First-principles data

According to DD-PBE0, an O vacancy in amorphous Ga-Sn oxide (Ga:Sn = 1:1) (mean over sites) (remark: a learned potential made the glass; not checked against measurements; some of its traps are shallow in r2SCAN, and may ionise in a larger cell; at some sites another trap is over 1 eV lower) has a (2+/0) level's depth below the conduction band minimum of 0.34 eV, a position of the +2/0 charge-state transition below the conduction band bottom, once each charge state has taken any downhill hop of 0.25 eV and a trap depth of ε(+2/0) below the CBM, no hop between the two charge states of 0.57 eV.

At the binary-encounter-Bethe (BEB) theory on G0W0 levels//ωB97X-D3(BJ) level, gaseous GaHI2 (name: hydridodiiodogallium) (remark: not checked against measurements) shows a total ionization cross section at an incident electron energy of 10 eV of 0.0393 Å², a total ionization cross section at an incident electron energy of 12 eV of 1.51 Å², a total ionization cross section at an incident electron energy of 15 eV of 4.32 Å², a total ionization cross section at an incident electron energy of 20 eV of 7.96 Å², a total ionization cross section at an incident electron energy of 30 eV of 12.0 Å² and a total ionization cross section at an incident electron energy of 50 eV of 14.3 Å².

At the PBEsol on r2SCAN+rVV10 geometries level, a free-standing (1̄11) slab of monoclinic (P21/c) ZrO₂ with 6 cation layers (2×1 cell, bare, doped with 2 Al for Zr and 1 O vacancy per 89 Å² cell, dopants in the middle layers) (remark: not checked against measurements) shows a dissolution energy of α-Al₂O₃ in the host, with monoclinic ZrO₂ expelled of 1.554 eV per Al and a magnitude of the doping-induced change in the vacuum-level step of 0.06 eV.

At the PBEsol ΔSCF on r2SCAN+rVV10 geometries level, a Sn atom (bonded to 2 N, and to 2 Si of the surface) of intact adsorbed Sn(NMe2)4 on clean C54 TiSi₂(001) surface (coverage 0.64 per nm²) (remark: its lab check passed, but had no case like this; the thin slab distorts; the surface is metastable, as it has a lower form; partly dissociated, with a bond stretched by over 18%; its calibration, in a metal, may not carry over; at best metastable, as a reacted form is lower) shows a Sn 3d5/2 BE (vs. E_F, one-point calibration to experiment) of 485.64 eV.

According to optB88-vdW//rev-vdW-DF2, the reaction ZrCpCl3(g) + Si2H6(g) → ZrSi2(s) + CpH(g) + H2(g) + 3 HCl(g) (remark: this method missed its lab check, putting depositions too far uphill) has a ΔE_el for the reaction of 3.58 eV, a reaction free energy at 200 °C with each gas at 1 bar of 1.90 eV, a reaction free energy at 300 °C with each gas at 1 bar of 1.57 eV and a reaction free energy at 400 °C with each gas at 1 bar of 1.24 eV.

At the transition-state theory on RPBE//r2SCAN+rVV10 level, the reaction H2S(g) → SH* + H* (dissociative adsorption; SH goes to the Al atom and H to the Sb atom) at two bonded surface atoms (bare Al and bare Sb) on clean (110)-oriented AlSb surface (1.61 nm² cell) (remark: r2SCAN+rVV10 missed its lab check on barriers) shows a log rate (base 10, s⁻¹ per free site) with the gas at 1 Torr as the initial state, at 400 °C of 0.1, a log rate (base 10, s⁻¹ per free site) with the gas at 1 Torr as the initial state, at 550 °C of 0.6, a log rate (base 10, s⁻¹ per free site) with the gas at 1 Torr as the initial state, at 700 °C of 0.9, a base-10 logarithm of the rate constant (s⁻¹) at 400 °C, with the adsorbed state as the initial state of 8.0, a base-10 logarithm of the rate constant (s⁻¹) at 550 °C, with the adsorbed state as the initial state of 8.9 and a base-10 logarithm of the rate constant (s⁻¹) at 700 °C, with the adsorbed state as the initial state of 9.6.

According to optB88-vdW//rev-vdW-DF2, the reaction chd* → cyclo[CH2CHCHCHCHCH]* + H* on Ru(0001) precovered with 2.0 CH2CHCHCH2 per nm² (1.02 nm² cell, chd: 1,3-cyclohexadiene) (remark: the same calculation in rev-vdW-DF2 missed its lab check on clean surfaces' barriers; the barrier may be too high, as the path starts above the reactants' lowest state) has an E_a from the adsorbed reactant of 0.40 eV and a transition-state destabilisation relative to the clean surface, both energies referenced to the gas (positive = less stable) of 0.67 eV.

According to PBEsol ΔSCF on r2SCAN+rVV10 geometries, a surface N atom (bonded to 3 Ti, and to In of the adsorbate; level with the adsorbate-free surface's top heavy atom) beside the adsorbed product of the step N-H* + InMe3 → N-InMe2* + CH4 on TiN(111), with a full layer of NH in the places of the next N (coverage 1.08 per nm²) (remark: its lab check passed, but had no case like this; an idealized termination; the product may have lower forms) has a N 1s BE (vs. E_F, one-point calibration to experiment) of 396.25 eV and a XPS chemical shift of N 1s from the substrate component of -1.19 eV.